Calculations on NaNb4O5F in P4/mmm (+1% biaxial strain in the (001) plane) with r²SCAN yield a volume per atom of 13.1 Å³ per atom.